{"compound": "monolayer MoS2 with F substituting for S at 2.9 per nm²", "system": "recoil ejection of MoF from the surface, 11.29 eV recoil along the outward surface normal applied to MoF as a unit, bridging ligands included, 3 Mo-S, 2 Mo-F and 1 F-Mo surface bonds, Mo 1.51 Å beneath the topmost atom, 1.40 nm² supercell, T = 0 K, single MD trajectory, fragment taken as the kicked atoms with any ligands carried along, less any that detached", "method": "r2SCAN molecular dynamics", "greatest force pulling the departing fragment back [eV/Å]": 9.92, "rise of the departing fragment at the greatest force [Å]": 0.56}
{"compound": "initially clean amorphous HfO2 in which O is replaced by 2 Br, 0.8 per square nanometre", "system": "recoil ejection of Hf from the surface, kick along the outward normal to the Hf atom, which has 5 Hf-O and 1 Hf-Br bonds to the surface and lies 1.65 Å below the highest atom, 1.19 nm² cell at 0 K, one trajectory after a recoil of 19.2 eV, the departing fragment being the kicked atoms with any ligands that hung on them, less any that have broken away", "method": "r2SCAN molecular dynamics", "remark": "a learned potential made the glass", "greatest force pulling the departing fragment back [eV/Å]": 9.00, "rise of the departing fragment at the greatest force [Å]": 3.03}
{"compound": "non-crystalline Al2O3 with F, in reconstructed form", "system": "recoil ejection of AlF from the surface, single trajectory, E_recoil = 20.1 eV, AlF with its bridging ligands kicked collectively along the outward normal, 3 Al–O + 1 F–Al bonds to the surface, Al depth 2.74 Å below the top atom, cell area 1.11 nm², 0 K, leaving fragment = kicked atoms + ligands still attached − any lost", "method": "r2SCAN molecular dynamics", "remark": "a learned potential made the glass", "greatest force pulling the departing fragment back [eV/Å]": 6.72, "rise of the departing fragment at the greatest force [Å]": 2.36}
{"compound": "(-111) surface of monoclinic ZrO2, originally clean, then Br-substituted (O replaced by 2 Br, 5.3 per nm²)", "system": "recoil ejection of ZrBr2 from the surface, single trajectory, 12.04 eV kick to the whole ZrBr2 group along the outward normal (2 Zr-O and 2 Zr-Br surface bonds, Zr 1.93 Å below the topmost atom), 1.33 nm² cell at 0 K, fragment taken as the kicked atoms with the ligands they carried, less any lost on the way", "method": "r2SCAN molecular dynamics", "remark": "may be off, as the trajectory didn't conserve energy well", "greatest force pulling the departing fragment back [eV/Å]": 5.56, "rise of the departing fragment at the greatest force [Å]": 2.37}